beryllium silver tin sulfide BeAg₂SnS₄ (space group I-4), (100) surface plane, thickness t = 11.3 Å by r²SCAN+D3(BJ) (remark: doubtful: it includes the strain energy of another functional's geometry) => surface energy 0.94 J/m²